Calculated properties

bare amorphous Al2O3, surface Al atom (bonded to 4 O; 2.4 Å below the adsorbate-free surface's top heavy atom) beside intact adsorbed BCl3, coverage 0.90 per nm² / r2SCAN+rVV10 (remark: one small patch, and a learned potential made the glass; at best metastable, as a reacted form is lower; a bond of the surface opens) / d_min(Al–O) 1.74 Å / max. Al-O bond distance 1.79 Å